Calculated properties

According to HSE06, Be2Cd3SSe4 (I-4m2, #119) ((001) plane strained biaxially by +1.5%) has a theoretical minimum direct energy gap of 2.048 eV, a strain energy per atom of 2.072 meV/atom and an avg. in-plane stress (+ = tension) of 1.060 GPa.
According to r²SCAN, BaV3O8 (P21/m, #11) has a maximum spin magnetic moment on a single atom of 0.866 Bohr magnetons.
At the r2SCAN+D3(BJ) level, CIN (R3m, #160) shows an incompressibility of 11 GPa.
According to SevenNet-0+D3(BJ) (machine-learned potential), KAg2PCl6 (R3) (remark: doubtful: it relaxed to a cell whose proportions differ from the given one's by over 8%) has a lowest Γ-point phonon frequency excluding acoustic modes (imaginary reported as negative) of 16.59 cm⁻¹.